Computed values

Crystal  System  Method  Remark  Transition-state energy relative to the gas-phase reactant [eV]
reaction Mo(CH2CHCH2)Cp(CO)2* → Mo(CH2CHCH2)(CO)2* + (Cp)* on Mo(321) precovered with 10.8 NH per nm²  cell cross-section 1.67 nm^2  rev-vdW-DF2  this method missed its lab check on clean surfaces' barriers; the path may rise further; only an estimate, as no saddle converged  1.24
loss of one H atom from adsorbed CH3CH(CH3)OH to the Rh(111) surface, leaving CH3CH(CH2)OH* and H*, at a CH2CHCH2 precoverage of 3.0 per nm²  cell cross-section 1.01 nm^2  r2SCAN+rVV10//rev-vdW-DF2  the same calculation in rev-vdW-DF2 missed its lab check on clean surfaces' barriers; any barrier to entering the layer is left out; the slab's lower magnetic state isn't used  -0.02
the reaction Ru(CH2CHCHCH2)(CO)3* → Ru(CH2CHCHCH)(CO)3* + H* on Ru(0001) precovered with 7.5 NH per nm²  1.59 nm² cell  rev-vdW-DF2  this method missed its lab check on clean surfaces' barriers; the layer has a lower arrangement that the search missed  -2.39